First-principles data

Formula & Symmetry & Case & Functional & Remark & Result \\
\hline
Ru6Nb5Ta & Immm & - & MACE-MPA-0 (machine-learned potential) & without LO-TO splitting & top zone-centre optical mode 219 cm⁻¹ \\
GaInSTe & R3m & 2D form, 1 layer & HISS & - & calculated band gap 2.7 eV \\